First-principles data

gas-phase reaction GaMe3 + HF → GaMe2F + CH4
functional: PBE0-D3(BJ)
remark: not checked against measurements; the barrier from the reactants' complex may be much higher
ΔH‡ (298 K), one step, relative to separated reactants: 7.2 kJ/mol
entropy of the transition state relative to the separated reactants at 298 K and 1 bar, single step: -137 J/(mol K)

amorphous Si₃N₄ slab terminated by F (4.3 per nm²) and NH (4.3 per nm²), reaction MoF6 → MoF5* + F* (opening one of the surface's Si-N bonds), surface cell area 1.16 nm², p = 10 Pa
functional: transition-state theory on HSE06-D3(BJ)//r2SCAN+rVV10
remark: r2SCAN+rVV10 missed its lab check on sticking probabilities; a higher saddle may lie on the way; its edge-sharing tetrahedra may be unusually reactive; no saddle was found; one patch of a glass that a learned potential made; the slab has a lower form
log10 of the forward turnover frequency in s⁻¹ at 250 °C, neglecting the reverse reaction: 4.2

Si substituting for Ru at the metastable form of the coincidence interface of RuAl(110) with O-terminated α-quartz SiO2(0001), one solute atom per 1.26 nm², matched at 10:6 surface cells, rotated by 0°, SiO2 strained by 1.1% and -1%
functional: RPBE
remark: not checked against measurements; an idealized interface, with no sites tried inside the SiO2; the partner has distorted; the clean interface may be only metastable; the host has moments that may be an artifact; the interface was relaxed in a higher electronic state
lowest segregation energy, referenced to a substitutional site in bulk RuAl (negative values favour segregation): -3.05 eV

an isolated pair of neutral Mo and Cd atoms, lowest electronic state found, head-on collision, by centre-of-mass energy
functional: scalar-relativistic Hartree-Fock
remark: not checked against measurements
r_min(E = 1000 eV): 0.698 Å
r_min(E = 3000 eV): 0.4952 Å

NiAl [Pm-3m], vacancy-mediated Mg diffusion, substitutional on the Ni site, paired with V_Ni
functional: PBEsol on r2SCAN geometries
remark: not checked against measurements; an upper bound; activation energies built on it missed their lab check
migration energy for three-dimensional diffusion: 2.69 eV
highest saddle-point energy for solute jumps, relative to the most stable solute–vacancy pair: 1.27 eV

gaseous HfH2Cl⁺, singlet, cation of: chlorodihydridohafnium
functional: ωB97X-D3(BJ)
r(Hf-H) (center to ligand): 1.792 Å
Hf–Cl separation: 2.229 Å
min ∠Cl-Hf-H: 102 °
largest chlorine–hafnium–hydrogen bond angle: 103 °
angle subtended at Hf by two H atoms: 104 °

bare Mo(110), Cl atom (bonded to Hf, and to Mo of the surface; one of 3 alike) of intact adsorbed HfCl4, coverage 0.89 per nm²
functional: r2SCAN ΔSCF on r2SCAN+rVV10 geometries
remark: its lab check passed, but had no case like this
Cl 2p3/2 core-electron binding energy (CEBE) from E_F on a scale anchored to one measured line: 199.07 eV

parallel bilayer InSe with AbbA BccB stacking, compressive normal stress of 1 GPa across the layers, letters run bottom to top, capital letters denote anions
functional: r2SCAN+rVV10
remark: not checked against measurements
E_VBM relative to the top-surface vacuum level, at k = Γ + 0.19(K − Γ): -5.867 eV
VBM weight on layer 1 from the bottom: 50 %
VBM weight on layer 2 from the bottom: 50 %
CBM at Γ vs. vacuum (top surface): -4.412 eV
share of the CBM partial charge density in layer 1 from the bottom: 48 %
share of the CBM partial charge density in layer 2 from the bottom: 52 %

the gas-phase reaction ZnMe(CF3) → ZnMe + CF3
functional: a collision-limit estimate on PBE0-D3(BJ)
remark: not checked against measurements
log₁₀ of the upper-bound high-pressure-limit rate coefficient in s⁻¹ at 200 °C: -14.1
log₁₀ of the upper-bound high-pressure-limit rate coefficient in s⁻¹ at 300 °C: -8.4
log₁₀ of the upper-bound high-pressure-limit rate coefficient in s⁻¹ at 400 °C: -4.5

amorphous In-Ga-Zn oxide (In:Ga:Zn = 2:2:1), 12 O atoms (those within 4 Å of the defect) at interstitial H (charge -1; as H on metal; nearest metals In at 1.9 Å, In at 2.0 Å, In at 2.2 Å, Zn at 2.9 Å and Ga at 3.2 Å)
functional: r²SCAN
remark: not checked against measurements; a learned potential made the glass; usually not the lowest form at this charge; without the cell's charged background, about 0.2 eV higher per unit of positive charge
mean initial-state O 1s core-level shift (CLS) in binding energy vs. the same atoms without the defect: -0.21 eV

hydroxylated α-quartz SiO₂(0001) (9.7 geminal silanols/nm²), etch step (*O)SiF3 + CF4(g) → *OCF3 + SiF4(g) (CF4 breaking the last Si-O back bond; once the site has reacted with 1 HF), simulation cell of 1.44 nm²
functional: r2SCAN+rVV10
final-state length of the newly formed O–C bond: 1.31 Å

gaseous BHMe, name: hydrido(methyl)boron
functional: ωB97M-V without VV10//ωB97X-D3(BJ)
remark: not checked against measurements
mean static electronic polarisability: 5.02 Å3